DFT results

the study of doping limits (r2SCAN+rVV10, against HSE06's band edges) predicts that monoclinic Bi3SbSe3 in P21/m, monoclinic has an n-type doping limit below the conduction band minimum of 0.00 eV, an E_pin(p-type) − E_VBM of 0.65 eV and a max(n-type doping limit below CBM, p-type doping limit above VBM) of 0.65 eV.
r2SCAN+rVV10 gives monoclinic Sn5BF13 in P21/c, monoclinic an incompressibility of 20 GPa.
r2SCAN+rVV10 predicts that Pb2CdTeO6 in C2/c has an E_form of -1.34 eV atom⁻¹.
G0W0@HSE06 predicts that monoclinic Ga2CaO4 (start: HSE06) has a minimum direct G0W0 band gap (HSE06 starting point) of 6.29 eV and a minimum direct gap minus fundamental gap (G0W0 on HSE06) of 0.00 eV.